First-principles data

Calculations on AgGe2O2(AsO4) in C2/c with r2SCAN meta-GGA yield an electron effective mass me* at 7° from the (001) normal of 1.1 m_e, an electron effective mass me* along the b direction of 1.2 m_e and an effective mass of electrons at an angle of 7° to the crystallographic a axis of 2.5 m_e.

Calculations on LuRu in Pm-3m with r2SCAN meta-GGA yield an incompressibility of 136 GPa.

With r2SCAN meta-GGA, we obtain for HfZr6Al in P4/mmm an interband contribution to ε2 at 3 eV of 15 and an interband contribution to ε2 at 5 eV of 7.3.

Calculations on Ba6RhPd2 in Pnnm with r2SCAN meta-GGA yield a dNN(Ba–Rh) of 3.02 Å and a dNN(Ba–Pd) of 3.19 Å.

With r²SCAN+rVV10, we obtain for K2PbGeCl6 in R3 a me* (DOS) of 2.7 m_e, an effective conduction band density of states (300 K) of 1.1e+20 cm^-3, a CB1–CB2 separation of 0.00 eV, a hole effective mass of 0.66 m_e, a hole density-of-states effective mass of 0.63 m_e and an effective valence band density of states (300 K) of 1.2e+19 cm^-3.

With r²SCAN+rVV10, we obtain for LiAgSnBr4 in Imma a ΔEf of -0.93 eV per atom.

With r²SCAN+rVV10, we obtain for La2AsBr2 in P-3m1 a small-sphere absorption in water over the 400–700 nm range of 10 μm²/μm³ and a small-sphere absorption in water over the 700–1350 nm range of 16 μm²/μm³.

Calculations on Rb2SiH4 in P21/m with r2SCAN meta-GGA yield a volume per atom of 22.0 Å³ per atom.

With r²SCAN+rVV10, we obtain for NaSrInAs2 in C2/m a ΔE_hull of 65 meV per atom, an E_coh per atom of 3.18 eV per atom and a crystallographic density Dx of 4.34 g cm⁻³.

With r2SCAN meta-GGA, we obtain for Zr2CoAu in Amm2 a ρ × λ (worst axis) of 39.4 ×10⁻¹⁶ Ω m².

With r2SCAN meta-GGA, we obtain for Na4MgTeO6 in C2 a ΔE_hull of 0.0 meV per atom, an E_coh per atom of 4.05 eV per atom, a crystallographic density Dx of 4.12 g cm⁻³ and a formation energy with SOC of -1.928 eV per atom.

With r2SCAN meta-GGA, we obtain for Pd2SbTe in P-6m2 a calculated bandgap of 0.00 eV.

Calculations on CmFe2AsN in Cmcm with r2SCAN meta-GGA yield an occupation number n_6d per Cm atom of 1.8, an occupied Cm 6d band center relative to the Fermi level of -3.41 eV, an occupation number n_5f per Cm atom of 7.2, an occupied Cm 5f band center relative to the Fermi level of -3.29 eV, an iron 3d occupation number per atom of 6.6 and an occupied Fe 3d band center relative to the Fermi level of -3.00 eV.

Calculations on zinc manganite (ZnMn2O4) in I4_1/a with r²SCAN+U yield a me* (DOS) of 2.5 m_e, an effective conduction band density of states (300 K) of 9.7e+19 cm^-3, an energy offset of the next same-spin conduction band of 0.30 eV, a hole effective mass of 2.5 m_e, a hole density-of-states effective mass of 8.2 m_e and an effective valence band density of states (300 K) of 5.9e+20 cm^-3.

With r²SCAN+rVV10, we obtain for KHg2InBr8 in P-1 a ΔE_hull of 35 meV per atom, an E_coh per atom of 2.32 eV per atom, a crystallographic density Dx of 5.11 g cm⁻³ and a formation energy with SOC of -0.906 eV per atom.

Calculations on Ti4V3Ni5 in Amm2 with r2SCAN meta-GGA yield a total magnetic moment per atom of 0.00 μB/atom.